Computed values

| Formula | Symmetry | System | Theory | Remark | Result |
|---|---|---|---|---|---|
| PdPt | #194 | with the lattice vectors of PtAu | HISS | - | calculated VBM–CBM gap 0.0 eV |
| AlAs₃BiGa₃ | #160 | - | hybrid DFT (HSE06) | - | calculated VBM–CBM gap 0.0 eV |
| K3AlGa2Sb3H3 | Cm | - | r2SCAN+D4 | - | mean electronic dielectric constant ε∞ 7.069; isotropically averaged refractive index n(λ → ∞) 2.659 |
| LuB2C2 | P4/mbm | - | DFT-LDA | - | DOS near EF (about ±0.2 eV) 0.163 states/eV per atom |
| Ce₃CrN | #221 | with the lattice vectors of Ce₃AlN | DFT (PBEsol) | - | avg. NN distance rNN 2.593 angstrom; mean Cr-site bond distance (CN = 12) 3.386 angstrom |
| GeNbPt | #186 | with the lattice vectors of ZrPtGe | r2SCAN+rVV10 | - | DOS near EF (about ±0.2 eV) 1.056 states/eV per atom |
| LaO₆Sr₂Ta | #12 | - | AM05 | - | average volume per atom 15 Å³ per atom |
| half-Heusler GeHfPt | #216 | - | DFT (r2SCAN) | - | unit-cell edge length a 6.138 angstrom; mass density 12.82 g/cc; avg. NN distance rNN 2.658 angstrom; d_min(Pt–first shell) 2.658 angstrom; longest Pt bond length in the first coordination shell 2.658 angstrom |
| ordered In₀.₇₅Al₀.₂₅P₀.₅Sb₀.₅ | #35 | - | PET-OMAD-S (machine-learned potential) | - | Debye temperature derived from elastic moduli 238.8 K |
| Cs2KInCl6 | R-3 | - | PET-OMAD-S+D3(BJ) (machine-learned potential) | - | ΔHf -1.8 eV/atom |
| Br₂Cl₄Fr₂KSc | #139 | - | DFT (r2SCAN) | doubtful | average electron effective mass 2.64 m0 |
| Sc2IrCu | Fm-3m | +0.8% biaxial strain in the (110) plane | MACE-MPA-0 (machine-learned potential) | - | energy relative to the unstrained structure 1.243 meV per atom; mean in-plane stress (negative in compression) 1.442 GPa |
| PtZn₂ | #164 | - | LDA (VWN)+SOC | - | DOS near EF (about ±0.2 eV) 0.405 states/eV per atom |
| P₄Ru₆Y | #187 | - | hybrid DFT (HSE06) | doubtful: it includes the strain energy of another functional's geometry | ΔHf -1.0 eV/atom |
| AsBrSe | #160 | - | rev-vdW-DF2 | - | frequency of the lowest Γ-point optical mode (negative values denote imaginary frequencies) 88.54 1/cm |
| TiNb3C2P2 | P3m1 | - | DFT (r2SCAN) | - | mass density 6.406 g/cc; avg. NN distance rNN 2.294 angstrom; unit-cell edge length a 3.276 angstrom; lattice parameter c 11.51 angstrom; mean Nb-site bond distance (CN = 3) 2.228 angstrom |